Simulation summary

SnGe2C (space group R3m) / SG4 / N(E) within ~0.4 eV of E$_F$: 0.102 states/eV per atom
BiZrTi (space group I4/mmm) / DFT (PBEsol) / N(E) within ~0.4 eV of E$_F$: 1.063 states/eV per atom
RhIrRuW (space group F222) / DFT (r2SCAN) / N(E) within ~0.4 eV of E$_F$: 0.736 states/eV per atom / highest Γ-point phonon frequency of the simulation cell: 229.3 cm^-1
Cu$_2$SiTe$_2$S (space group Cm) / DFT (PBEsol) / N(E) within ~0.4 eV of E$_F$: 0.268 states/eV per atom / highest Γ-point phonon frequency of the simulation cell: 346.6 cm^-1 / formation energy referenced to the Imm2 phases of Cu$_2$SiS$_3$ and Cu$_2$SiTe$_3$: 55.29 meV/atom
Nb3VAu4 (space group I4/mmm) / hybrid DFT (HSE06) / N(E) within ~0.4 eV of E$_F$: 0.573 states/eV per atom / spin polarization P close to the Fermi level: -13.29 % / highest Γ-point phonon frequency of the simulation cell: 215.2 cm^-1 / maximum local spin moment: 2.188 μ_B
Cr$_2$Mo$_3$VW$_2$ (space group I4mm) / DFT (PBEsol) / N(E) within ~0.4 eV of E$_F$: 0.586 states/eV per atom / G$_H$: 119.6 GPa / VRH Young's modulus: 313.7 GPa / highest Γ-point phonon frequency of the simulation cell: 306.8 cm^-1 / formation energy referenced to the P4mm phases of WMo$_2$Cr and WV$_2$Cr: -32.02 meV/atom / Hill-averaged Poisson ratio: 0.312
LaCa$_2$N$_2$ (space group C2/m) / hybrid DFT (HSE06) / N(E) within ~0.4 eV of E$_F$: 0.139 states/eV per atom
Al$_2$Pd (space group Fm$\bar{3}$m) / WC / N(E) within ~0.4 eV of E$_F$: 0.405 states/eV per atom
ZrTiTa2Si2 (space group P4mm) / DFT (r2SCAN) / N(E) within ~0.4 eV of E$_F$: 0.453 states/eV per atom / highest Γ-point phonon frequency of the simulation cell: 389.9 cm^-1 / formation energy referenced to the P4/nmm phases of ZrTaSi and TiTaSi: 14.63 meV/atom
Nb$_2$TiN$_3$ (space group P6$_3$/mmc) / DFT (PBEsol) / N(E) within ~0.4 eV of E$_F$: 0.356 states/eV per atom / G$_H$: 186.0 GPa / VRH Young's modulus: 468.3 GPa / C$_{11}$: 598.8 GPa / C$_{12}$: 201.1 GPa / C$_{13}$: 161.6 GPa
TaTi2N3 (space group P63mc), on the lattice of TaW2N3 / DFT (PBEsol) / N(E) within ~0.4 eV of E$_F$: 0.618 states/eV per atom / spin polarization P close to the Fermi level: -4.27 % / maximum local spin moment: 0.290 μ_B
TiO (space group P$\bar{6}$2m) / hybrid DFT (HSE06) / N(E) within ~0.4 eV of E$_F$: 0.078 states/eV per atom
Sr3Ga2Se6 (space group I4/mmm) / DFT-LDA / N(E) within ~0.4 eV of E$_F$: 0.223 states/eV per atom
Al$_2$Ga$_4$N$_4$SbP (space group Cm) / PBEsol+D3 / N(E) within ~0.4 eV of E$_F$: 0.103 states/eV per atom
CoNb (space group Pmma) / mBEEF / N(E) within ~0.4 eV of E$_F$: 0.962 states/eV per atom
Ga2B2N2SbAs (space group Cm) / DFT (PBEsol) / N(E) within ~0.4 eV of E$_F$: 0.088 states/eV per atom / G$_H$: 78.38 GPa / VRH Young's modulus: 194.5 GPa / highest Γ-point phonon frequency of the simulation cell: 842.9 cm^-1 / formation energy referenced to the P3m1 phases of GaBNSb and GaBNAs: 20.10 meV/atom / Hill-averaged Poisson ratio: 0.241